Computed values

Task: estimate the r2SCAN on r2SCAN+rVV10 geometries result for a surface W atom (bonded to 10 W, and to 2 C of the adsorbate; 0.1 Å above the adsorbate-free surface's top heavy atom; one of 2 alike) beside intact adsorbed benzotriazole on bare W(110) (coverage 0.88 per nm²).
Answer: Bader charge of W (ground state) 0.31 e and Bader charge of W (with the core hole, counting its charge) -0.28 e